Relaxed structures from a DFT study of these cases:
- the reaction InCl3(CO)* + CO(g) → InCl3(CO)2* at a top In atom (originally bonded to 5 O) on bare bixbyite In2O3(111)
- a top In atom (originally bonded to 5 O) carrying 3 Cl and 1 CO (the surface has 3 H on its O atoms) on bare bixbyite In2O3(111)
- a top In atom (originally bonded to 5 O) carrying 3 Cl and 2 CO (the surface has 3 H on its O atoms) on bare bixbyite In2O3(111)
- the reaction InCl3(CO)2* + 3 H* (on O) → In vacancy holding 3 H + InCl3(CO)2(g) at a top In atom (originally bonded to 5 O) on bare bixbyite In2O3(111)
- the reaction In* + 3 HCl(g) + 2 CO(g) → In vacancy holding 3 H + InCl3(CO)2(g) at a top In atom (originally bonded to 5 O) on bare bixbyite In2O3(111)
- the etch reaction 1/2 In2O3(s) + 3 HCl(g) + 2 CO(g) → InCl3(CO)2(g) + 1.5 H2O(g) of bulk In2O3 (Ia-3)

They can include metastable forms and reference structures, such as a clean host or a free molecule. Learned potentials proposed many of the starting structures, and made any amorphous part.

A slab (C2Cl3H3In48O74), relaxed in r2SCAN+rVV10 with the first 40 atoms held:
130
Lattice="14.3236 0 0 -7.1618 12.4046 0 0 0 27.5" pbc="T T F"
O -0.072 6.263 6
O 1.769 9.211 6
O -1.705 9.331 6
O 3.417 6.011 6.369
O -3.668 6.436 6.37
O 0.243 12.359 6.369
O 10.505 0.03 6.508
O 8.788 2.981 6.468
O 1.933 3.287 6.508
O 5.347 3.3 6.468
O 7.343 6.12 6.468
O 9.039 9.083 6.508
In -0.003 8.268 6.784
In 6.966 1.944 6.857
In 9.152 5.06 6.857
In 5.36 5.396 6.857
In -1.804 5.543 6.966
In 3.259 8.071 6.965
In -1.463 11.191 6.966
In 10.611 2.016 7.104
In 3.6 2.203 7.105
In 1.517 5.307 7.093
In 7.267 8.181 7.105
In -3.327 8.433 7.094
In 1.802 11.065 7.093
In 0.326 2.225 7.333
In -5.4 11.005 7.333
In 5.066 11.575 7.333
O 1.904 0.682 7.372
O 12.775 1.308 7.37
O 6.798 10.41 7.373
O 5.116 0.781 7.595
O 11.085 4.04 7.595
O 5.277 7.579 7.595
O -0.346 4.232 7.854
O 3.665 9.989 7.854
O -3.326 10.585 7.854
O 1.596 7.308 8.069
O -1.633 7.364 8.07
O 0.03 10.133 8.069
O 7.242 2.183 8.947
O 8.777 5.148 8.945
O 5.434 5.059 8.976
O 10.525 1.807 9.221
O 3.484 2.383 9.246
O 7.477 8.208 9.236
O 1.965 4.84 9.4
O -3.92 8.296 9.358
O 1.969 11.625 9.363
O 0.3 1.988 9.462
O -5.587 11.144 9.475
O 5.28 11.676 9.473
In 10.522 3.988 9.734
In 2.049 0.842 9.787
In 5.373 1.325 9.79
In 12.576 1.362 9.827
In 5.583 7.116 9.767
In 6.852 10.22 9.831
In 0.005 4.138 9.964
In 7.134 4.128 9.984
In -3.57 10.325 9.96
In 3.569 10.33 9.981
In 1.752 6.891 10.105
In -2.049 7.436 10.118
In 0.287 10.441 10.12
In 8.726 1.138 10.158
In 8.964 6.969 10.157
In 3.827 4.234 10.327
O -0.292 6.272 10.453
O 1.875 8.981 10.493
O -1.596 9.548 10.501
O -1.943 3.402 10.569
O 5.185 9.034 10.599
O -3.249 12.379 10.581
O 6.838 0.059 10.747
O 10.817 5.871 10.685
O 3.793 6.449 10.759
O 5.569 3.091 11.043
O 8.88 3.233 10.96
O 7.102 6.084 11
O 1.626 0.967 11.848
O 12.711 0.969 11.88
O 7.15 10.564 11.882
O 0.278 4.047 12.089
O -3.819 10.115 12.108
O 3.469 10.684 12.108
O 9.129 0.73 12.27
O 9.218 7.528 12.328
O 3.158 4.246 12.43
O -1.95 7.523 12.405
H 6.46 2.564 12.524
O 0.286 10.236 12.518
In -0.366 6.044 12.597
O 1.476 7 12.633
In 2.059 9.117 12.634
In -1.795 9.603 12.675
In -3.892 12.239 12.699
In 10.723 6.077 12.815
In 7.217 0.016 12.855
In -1.547 2.974 12.853
In 3.56 6.264 12.873
In 5.34 9.601 12.86
In 11.064 0.191 13.005
In 1.737 2.795 12.984
In 9.037 2.905 13.034
In 8.632 9.5 12.986
In 14.299 0.024 13.133
In 7.42 6.412 13.065
O 6.992 2.182 13.273
H 5.481 4.64 13.339
O 3.783 8.25 13.447
H 4.198 2.252 13.453
O -1.961 4.983 13.456
O 8.973 4.994 13.455
O -1.917 11.733 13.509
O 10.916 2.257 13.627
O 5.508 5.582 13.567
O 6.939 8.368 13.609
O 3.469 1.714 13.796
O 0.051 2.006 13.946
O -5.438 11.386 13.94
O 5.403 11.457 13.941
Cl -2.107 9.123 15.204
Cl 0.714 11.981 15.296
In -1.829 11.612 15.606
C 5.378 1.758 15.777
C -4.287 12.048 15.878
O 5.423 2.836 16.09
O 2.041 0.024 16.535
Cl -1.823 11.684 17.947
